DFT results

Crystal  System  Theory  Remark  Result
OH-terminated Si(111)  one impact of a neutral 25 eV Ar atom, incident along the normal, aimed at a point 0.1 Å from the highest Si atom, on a line that passes 0.70 Å from H 2.1 Å above the top and 0.18 Å from O 1.7 Å above the top, slab at 0 K, depths below the host's highest atom, negative above it  r2SCAN molecular dynamics  one trajectory, not a mean  distance from the projectile to its nearest atom (at 82.7 fs) 2.87 Å; distance from the projectile to its nearest atom (at 123.3 fs) 2.53 Å; distance from the projectile to its nearest atom (at 164 fs) 2.68 Å; distance from the projectile to its nearest atom (at 205.1 fs) 2.43 Å; distance from the projectile to its nearest atom (at 245.4 fs) 3.11 Å
F-exchanged α-quartz SiO2(0001) (9.7 geminal silanols per nm², 6.3 OH→F exchanges per nm²)  one impact of a neutral 50 eV Ar atom, incident along the normal, aimed at a point 0.1 Å from the highest Si atom, on a line that passes 1.10 Å from F 0.1 Å above the top and 1.50 Å from O 0.4 Å below the top, slab at 0 K, depths below the host's highest atom, negative above it  r2SCAN molecular dynamics  one trajectory, not a mean  distance from the projectile to its nearest atom (at 0.8 fs) 3.24 Å; distance from the projectile to its nearest atom (at 5 fs) 2.64 Å; distance from the projectile to its nearest atom (at 9.2 fs) 2.08 Å; distance from the projectile to its nearest atom (at 13.6 fs) 1.65 Å; distance from the projectile to its nearest atom (at 18.6 fs) 1.67 Å; distance from the projectile to its nearest atom (at 22.2 fs) 1.48 Å